Simulation summary

With PBEsol+SOC, we obtain for NaTi₂O₄ (space group Fd-3m, #227) a density of states within about 0.4 eV of the Fermi level of 0.345 states/eV per atom.